At the r2SCAN level, substitutional germanium on the silicon site (GeSi) (next to 2 Pd, 4 Pt and 2 Si) in orthorhombic PdPtSi2 (Pmc21) (25% Ge) shows a density of states within about 0.4 eV of the Fermi level of 0.248 states/eV per atom.
According to r2SCAN, monoclinic Al12Mo2Nb (Cm) has a density of states within about 0.4 eV of the Fermi level of 0.390 states/eV per atom and an energy of mixing from MoAl4 and NbAl4 in the Cm structure of 17.71 meV/atom.
At the r2SCAN level, a neutral vanadium vacancy (Vac_V) (site 1 of 3) in monoclinic MoSe8V3 (Pm) (24-atom cell) shows a density of states within about 0.4 eV of the Fermi level of 0.346 states/eV per atom, a spin polarisation near the Fermi level of 10.06 %, a net spin moment of the cell of 2.445 μB and a largest spin moment on one atom of 1.029 μB.
At the r2SCAN level, substitutional palladium on the iridium site (PdIr) in cubic Ca6IrSr2 (Fm-3m) (1 in 4) shows a density of states within about 0.4 eV of the Fermi level of 0.878 states/eV per atom.
According to r2SCAN, neutral hydrogen in an interstitial position (H_i) in trigonal Al6CoCu2Ru (P3m1) (30-atom cell) has a density of states within about 0.4 eV of the Fermi level of 0.314 states/eV per atom.
At the PBEsol level, trigonal Ga6NTi10 (P-31m) shows a density of states within about 0.4 eV of the Fermi level of 0.915 states/eV per atom, a shear modulus (Hill average) of 72.69 GPa, a Young's modulus (Hill average) of 185.0 GPa, an elastic constant C11 of 248.3 GPa, an elastic constant C12 of 105.9 GPa and an elastic constant C13 of 86.69 GPa.
At the rVV10 level, substitutional titanium on the hafnium site (TiHf) (site 1 of 2) in triclinic Hf4Se10Ta (P-1) (1 in 8) shows a density of states within about 0.4 eV of the Fermi level of 0.340 states/eV per atom.
According to r2SCAN, neutral antisite zirconium on the tellurium sublattice (ZrTe) (site 2 of 2) in monoclinic TeZr2 (C2/m) (36-atom cell) has a density of states within about 0.4 eV of the Fermi level of 0.817 states/eV per atom.
According to PBEsol, substitutional rhenium on the platinum site (RePt) (next to 3 Pt and 3 Te) in mitrofanovite Pt3Te4 (1 in 12) has a density of states within about 0.4 eV of the Fermi level of 0.377 states/eV per atom.
According to r²SCAN+SOC, substitutional phosphorus on the carbon site (PC) in hexagonal C2TaTi3 (P63/mmc) (1 in 16) has a density of states within about 0.4 eV of the Fermi level of 0.595 states/eV per atom.
At the optB86b-vdW level, tetragonal Nb2Ti (I4/mmm) shows a density of states within about 0.4 eV of the Fermi level of 1.605 states/eV per atom.
According to LDA, hexagonal AsCaPt (P-6m2) has a density of states within about 0.4 eV of the Fermi level of 0.429 states/eV per atom.
According to r2SCAN, trigonal Mo2S8SnV (P3m1) has a density of states within about 0.4 eV of the Fermi level of 0.134 states/eV per atom, a spin polarisation near the Fermi level of -6.31 % and a largest spin moment on one atom of 1.076 μB.
According to optPBE-vdW, a neutral Hf-on-Si antisite (next to 3 Hf, 1 Nb, 9 Si and 1 Ti) in Hf2TiNbSi8 (C222) (36-atom cell) has a density of states within about 0.4 eV of the Fermi level of 0.349 states/eV per atom.
According to PBEsol, substitutional zinc on the copper site (ZnCu) in orthorhombic Ba2CuO3 (Immm) (1 in 5) has a density of states within about 0.4 eV of the Fermi level of 0.141 states/eV per atom.
According to PBEsol, substitutional zinc on the aluminum site (ZnAl) in monoclinic AlPd3Pt4 (C2/m) (1 in 4) has a density of states within about 0.4 eV of the Fermi level of 0.981 states/eV per atom.